First-principles data

formula & system & theory & remark & result \\
\hline
an S vacancy with added Cl near the interface of amorphous Al2O3 on monolayer MoS2 & 1.5 Å into the monolayer MoS2 from interface 1 & r2SCAN+rVV10 & one site in one model; the same calculation in HSE06 missed its lab check & energy separation from the monolayer MoS2 VBM up to the (+1/0) transition level 1.35 eV \\
missing Mo atom near the interface between an amorphous SiO2 overlayer and monolayer MoS2 & 3.1 Å from interface 2 on the monolayer MoS2 side, 6-fold S-coordinated site & TASK & one site in one model; the carrier is trapped on other atoms nearby; the same calculation in HSE06 missed its lab check & energy separation from the monolayer MoS2 VBM up to the (-1/-2) transition level 1.37 eV \\